DFT results

a learned potential gives NbLi₂H₇ [#139] an energy difference E_alt − E_crystal for the most stable alternative structure found by a search (both relaxed solely with a machine-learning potential) of -78 meV atom⁻¹.